NaLiBe<sub>2</sub>P<sub>2</sub> (P-3m1); HSE06; calculated largest gap near E<sub>F</sub> 2.253 eV; calculated HOMO-LUMO gap 2.253 eV
rock-salt GaN (Fm-3m), substitutional Na on the Ga site (NaGa), substituted fraction x = 1/27; PBEsol; calculated largest gap near E<sub>F</sub> 0.953 eV; calculated HOMO-LUMO gap 0.000 eV [lab value: undoped GaN (wurtzite, P63mc): band gap = 3.39 eV (298 K)]
YAgPd6O8 (Pm-3), neutral O vacancy, 32-atom cell; HSE06; calculated largest gap near E<sub>F</sub> 0.528 eV; calculated HOMO-LUMO gap 0.528 eV
Pb<sub>2</sub>Cd<sub>2</sub>S<sub>3</sub>Se (R-3m), substitutional Te on the Se site (TeSe), substituted fraction x = 1/4; r²SCAN; calculated largest gap near E<sub>F</sub> 0.817 eV; calculated HOMO-LUMO gap 0.817 eV